First-principles data

compound	space group	case	theory	remark	result
monoclinic ZrO2	P21/c	Rh on Zr's site, charge -2, spin 1/2, about C1 symmetry, nucleus: Zr with 7 O at 1.98 to 2.27 Å, 3.26 Å from the atom with the most spin	PBEsol on HSE06 geometries	not checked against measurements; this charge is never the stable one	⁹¹Zr nuclear quadrupole coupling constant (NQCC) -34.8 MHz
HfZrO4	Pc	complex of yttrium substituting for hafnium and an oxygen vacancy defect, polar orthorhombic phase, Hf and Zr in alternate (001) planes, charge 0, spin 1/2, on the O site with 2 Hf and 1 Zr at a mean 2.11 Å, about C1 symmetry, nucleus: Zr with 6 O at 2.03 to 2.22 Å, with the most spin	PBEsol on HSE06 geometries	-	⁹¹Zr nuclear quadrupole coupling constant (NQCC) -55.0 MHz; Voronoi spin population of the atom 0.257 electrons